Simulation summary

DFT (r2SCAN) run on Ni₅Y(30-31) slab (space group P6/mmm) finished: surface energy γ = 2.12 J m-2
MPB, on r2SCAN with the gap of HSE06 run on AlO₆Y₃ (space group Cmc2₁) finished: minimum wavelength for anomalous GVD in a waveguide = 567 nm
DFT (r2SCAN) run on chalcopyrite GaLiTe₂ finished: r2SCAN Boltzmann-transport lattice thermal conductivity κl along the best-conducting direction at 300 K = 8.18 W/m-K
DFT (r2SCAN) run on Ca₂O₆RuY (space group Pc) finished: TDDFT reflectance at 58.4 nm = 5.4 %, TDDFT reflectance at 30.4 nm = 3.92 %, 1/α at 58.4 nm (TDDFT) = 9.9 nm, 1/α at 30.4 nm (TDDFT) = 11.2 nm
DFT (r2SCAN) run on S₂Sn (space group Fd-3m) finished: incompressibility = 45 GPa; vs measured: S2Sn (P-3m1): bulk modulus 27.9 GPa
HSE06+D3 run on AuSb₄Te₇ (space group P-3m1) finished: V/N = 28.8 A^3/atom
an optimally tuned hybrid run on O₅S₂Tb₂Ti₂ (space group I4/mmm) (remark: 4f levels left out) finished: theoretical energy gap = 2.45 eV
r2SCAN+rVV10 run on AsGePZn (space group I2₁2₁2₁) finished: incompressibility = 80 GPa